thermal ALD of RuSi on Ru/Si-terminated CsCl-type RuSi(110) from Ru(acac)3, then SiCl4, then H2, doses: 10 Pa for 2 s then 100 Pa for 10 s then 100 Pa for 10 s, with 5 s purges, acac: acetylacetonate by a mean-field microkinetic model on r2SCAN+rVV10//rev-vdW-DF2 (worse than guessing on published processes) (remark: this model missed its lab check; the model has no sink for the precursor's carbon, so any that stays limits growth; some by-products' volatility is assumed; saturation is unsure, as dense layers rebuild the surface; no growth of RuSi, with solid SiO2 favoured; that may be false, as this functional puts deposition too far uphill; not yet steady) → net growth per cycle of ruthenium at a deposition temperature of 100 °C 0.0096 atoms/nm², net growth per cycle of silicon at a deposition temperature of 100 °C 0.012 atoms/nm², net growth per cycle of ruthenium at a deposition temperature of 200 °C 0.00 atoms/nm², net growth per cycle of silicon at a deposition temperature of 200 °C 0.00 atoms/nm²
hafnium(III) nitride in Fm-3m, Mn on Hf's site at the coherent twin boundary through the cations on (111) by DFT-r2SCAN (remark: not checked against measurements) → segregation energy at the site closest to the fault plane (negative = bound) 0.623 eV, ΔE_seg (most favorable site near the fault, negative = segregation favored) 0.022 eV, change in fault energy per 1% of sites, estimated for a dilute random solid solution 11.0 mJ/m²
InGaZnO4 in P2/m, Fe migration by the interstitial mechanism, with its cations ordered, path: the lowest for long-range travel along one line, charge +2 by DFT-PBEsol (remark: a rival form or path lies close; the supercell may bias an open shell's anisotropy; not checked against measurements) → ΔP_min, lowest principal value of the transition-state elastic dipole tensor less the orientational average of the ground-state one (P > 0 for expansion) -4.8 eV, second-largest eigenvalue of the migration dipole tensor P_sad − ⟨P_gs⟩, ground state averaged over its orientations, positive sign for dilation -3.9 eV, max. principal value of the migration dipole tensor, transition state minus orientational average of the ground state (> 0 for expansion) 0.3 eV
gaseous HfCl4(OH2)⁺, doublet, cation of: aquatetrachlorohafnium by ωB97X-D3(BJ) → highest chlorine atomic spin population (Hirshfeld) 0.52, Hirshfeld spin population on the aqua ligand 0.0
zinc monoxide, (Al_Zn + V_Zn) complex, charge 0, spin 1/2, about C1 symmetry, nucleus: O with 3 Zn at 2.00 to 2.01 Å, with the most spin by r2SCAN on HSE06 geometries (remark: in a test radical the isotropic part was over 25% off the all-electron value) → ¹⁷O Fermi contact term -68.3 MHz, ¹⁷O anisotropic HFCC A_aniso (A∥ = A_iso + 2A_aniso) -82.4 MHz
baddeleyite-type hafnium(IV) oxide, (C_O + V_O) complex, charge -1, spin 1/2, on the O site with 4 Hf at a mean 2.20 Å and the O site with 3 Hf at a mean 2.08 Å, about C1 symmetry, nucleus: Hf with 6 O at 2.09 to 2.29 Å and 1 C at 2.17 Å, 6.12 Å from the atom with the most spin by PBEsol on HSE06 geometries → spin density integrated over the atom's Voronoi cell 0.016 electrons
H interstitial in amorphous In-Ga-Zn-O (In:Ga:Zn = 4:2:3), averaged across samples, E_F at the CBM, relative to half the H2 energy by DD-PBE0 (remark: a learned potential made the glass; the activation energy is too high, to judge by measurements) → ΔE_f(min) + ΔE_m(long-range) for charge state +1 0.54 eV
the gas-phase reaction Ru(chd)(CO)2 + SiH3OH → RuH(OSiH3)(chd)(CO)2, second reactant: a molecular model of a lone silanol, in its smallest model; surface modeled: silica; chd: 1,3-cyclohexadiene by ωB97M-V//ωB97X-D3(BJ) (remark: not checked against measurements; the path may end in a higher isomer of the product) → molar reaction enthalpy Δ_rH at T = 298 K -20.5 kJ/mol, Gibbs free energy of the products relative to the reactants at 100 °C and 1 bar 47.2 kJ/mol, Gibbs free energy of the products relative to the reactants at 200 °C and 1 bar 65.7 kJ/mol, Gibbs free energy of the products relative to the reactants at 300 °C and 1 bar 84.1 kJ/mol, Gibbs free energy of the products relative to the reactants at 400 °C and 1 bar 102.4 kJ/mol
aqueous reaction with reactants HF and GeH(GeH3)2(SiH3) and products GeF(GeH3)2(SiH3) and H2, solutes in molecular (undissociated) form, 1 M in pure water, implicit solvation only by LC-ωPBE-D3(BJ)/SMD//B3LYP-D4 (remark: checked against only a few measurements; the continuum hydrates HF too weakly) → G(products) − G(reactants) at 25 °C -14.7 kJ/mol
decomposition of adsorbed Ir(CH2CHCH2)2 to adsorbed Ir(CH2CHCH2) and adsorbed CH2CHCH2 on the Ir(111) surface by harmonic transition-state theory on RPBE//rev-vdW-DF2 (remark: the saddle is mainly another motion than the bond's breaking) → log10 k_f(200 °C) in s⁻¹ 5.8, log10 k_f(300 °C) in s⁻¹ 7.0, log10 k_f(400 °C) in s⁻¹ 7.9, log10 of the reverse rate constant in s⁻¹ at 300 °C, per site at unit coverages 1.8
fluorine transfer from adsorbed SiFI2 to the Si-terminated (10-11) surface of hexagonal MoSi2 to form adsorbed SiI2 by rev-vdW-DF2 (remark: this method missed its lab check; an adsorbate has partly split) → activation energy (E_a) relative to the adsorbed reactant state 0.68 eV
OH-covered a-SiO2 with 4.1 OH nm⁻², reaction O-H* + (O)2GaEt* → (O)3Ga* + C2H6 (later ligand exchange; following O-H* + GaEt3 → O-GaEt2* + C2H6 and then O-H* + O-GaEt2* → (O)2GaEt* + C2H6; the grafted Ga is bonded to two O of the surface), lateral cell area of 1.45 nm² by r2SCAN+rVV10 (remark: one patch of a glass that a learned potential made) → Bader charge of the reacting O atom at the transition state -1.48 e, Bader charge of the reacting H atom at the transition state 0.45 e, Bader charge of the reacting Ga atom at the transition state 1.89 e, Bader charge of the reacting C atom at the transition state -0.47 e
freestanding (010)-oriented ZrO2 thin film 6 cation layers thick, cut from the ferroelectric orthorhombic Pca2_1 phase, polar axis [001], NH occupying surface O sites at a coverage of 1 per 27 Å² on each face by r2SCAN+rVV10 (remark: not checked against measurements) → surface stress along the 5.08 Å cell edge (tensile positive) 2.77 N/m, surface stress perpendicular to the 5.08 Å cell edge (tensile positive) 3.84 N/m, absolute shear surface stress along the 5.08 Å lattice vector 3.75 N/m
wurtzite ZnO with Y on 8.33% of the cation sites and compensating vacancies on 4.17% of the cation sites, stress-free, one quasi-random Zn42Y4O48 cell by DFT-HSE06 (remark: this method missed its lab check) → calculated band gap (counting any defect levels) 2.62 eV
gas-phase oxidative addition Ru(chd)(CO)2 + SiH2Cl2 → RuH(SiHCl2)(chd)(CO)2, chd: 1,3-cyclohexadiene by ωB97X-D3(BJ) (remark: a species has a lower, rearranged form; the bond is only partly broken in the product) → Si···H separation in the product after cleavage of this bond 1.93 angstrom, product Mayer bond order for the broken silicon–hydrogen bond 0.30, r_Ru–Si (new bond, product geometry) 2.35 angstrom, MBO(Ru–Si) for the new bond in the product 0.79, r_Ru–H (new bond, product geometry) 1.63 angstrom, MBO(Ru–H) for the new bond in the product 0.59
bare AlN(10-10), C atom (in C4H12NSi; bonded to 3 H and N; one of 2 alike) of reacted SiMe3(NMe2) (split into C4H12NSi (on Al and N) and CH3 (on Al)), coverage 1.08 per nm² by HSE06 ΔSCF on r2SCAN+rVV10 geometries (remark: not checked against measurements; other products may be lower) → C 1s BE shift referenced to C attached to 3 H and one N in TMSDMA vapor 0.00 eV
the gas-phase reaction CH3CH2OH + cyclo[CH2SiH2CH2SiH2] → CH3CH2OSiH2CH2SiH2CH3, second reactant: a molecular model of a carbosilane ring of two Si; surface modeled: a low-k organosilicate by transition-state theory with Eckart tunneling on PW6B95-D3(BJ)//ωB97X-D3(BJ) (remark: not checked against measurements) → log10 of the high-pressure-limit rate constant (cm³ molecule⁻¹ s⁻¹) at 100 °C -29.9, log10 of the high-pressure-limit rate constant (cm³ molecule⁻¹ s⁻¹) at 200 °C -26.7, log10 of the high-pressure-limit rate constant (cm³ molecule⁻¹ s⁻¹) at 300 °C -24.5, log10 of the high-pressure-limit rate constant (cm³ molecule⁻¹ s⁻¹) at 400 °C -23.0
In + Cs system (two neutral atoms in free space), energetically lowest electronic state obtained by scalar-relativistic r2SCAN → highest occupied one-electron energy level at an internuclear separation of 0.35 Å -2.27 eV, highest occupied one-electron energy level at an internuclear separation of 0.4 Å -2.72 eV, highest occupied one-electron energy level at an internuclear separation of 0.45 Å -5.36 eV, highest occupied one-electron energy level at an internuclear separation of 0.5 Å -6.43 eV, highest occupied one-electron energy level at an internuclear separation of 0.6 Å -4.60 eV, highest occupied one-electron energy level at an internuclear separation of 0.7 Å -3.82 eV
polar orthorhombic Hf0.5Zr0.5O2 (space group 29) with cation-site Mg at 3.12% and compensating O vacancies on 1.56% of the O sublattice, (111) film, 0% biaxial strain, Zr16Hf15MgO63 SQS cell, single domain, axis 1 = long axis, axis 3 ∥ P (fluorite reference) by DFT-PBEsol (remark: not checked against measurements) → piezoelectric stress coefficient e33 -1.29 C/m², piezoelectric stress coefficient e31 -1.39 C/m², piezoelectric stress coefficient e32 -1.51 C/m², piezoelectric stress coefficient e15 -0.23 C/m², piezoelectric stress coefficient e24 0.71 C/m²
Ru(0001) with adsorbed cyclo-CH2CH2CH2CH2CH2CH2 by optB88-vdW//rev-vdW-DF2 (remark: the same calculation in rev-vdW-DF2 missed its lab check on binding energies) → harmonic Gibbs free energy of adsorption at 10 Pa and 200 °C 0.27 eV, harmonic Gibbs free energy of adsorption at 10 Pa and 300 °C 0.50 eV, harmonic Gibbs free energy of adsorption at 10 Pa and 400 °C 0.72 eV
fragmentation of a free PH molecule into P⁺ + H⁻ by inelastic electron scattering by r2SCAN-D4//ωB97X-D3(BJ) (remark: not checked against measurements) → thermodynamic energy threshold E_thr at 0 K 13.04 eV
a-In–Ga–Zn–O with cation ratio In:Ga:Zn = 3:1:2, Zn atom (neighbours O at 1.98, 2.00, 2.01 and 2.06 Å; H at 1.84 Å; nearest metal In at 2.91 Å; 1.84 Å from the defect) at interstitial H (charge 0; as H on metal; nearest metals Zn at 1.8 Å, In at 2.3 Å, In at 2.8 Å, Zn at 3.0 Å and Ga at 3.1 Å) by HSE06 on r2SCAN geometries (remark: a learned potential made the glass; the structure isn't a minimum in HSE06; this form is never the stable one in HSE06) → s contribution to the local spin moment in the PAW sphere -0.009 electrons, atomic p spin population (PAW sphere) -0.003 electrons, d-orbital spin population in the atom's PAW sphere 0.042 electrons
clean Mo(110), C atom (bonded to H, 2 C and Co, and to Mo of the surface) of intact adsorbed CoCp2, adsorption density 0.89 nm⁻² by r2SCAN ΔSCF on r2SCAN+rVV10 geometries (remark: its lab check passed, but had no case like this; partly dissociated, with a bond stretched by over 18%) → BE(C 1s) relative to the Fermi edge with single-line experimental calibration 284.49 eV
Zr in P63/mmc, interstitial H, most stable site without zero-point energy, H next to 4 Zr, H taken from H2 gas by DFT-r2SCAN → heat of solution without zero-point correction -0.55 eV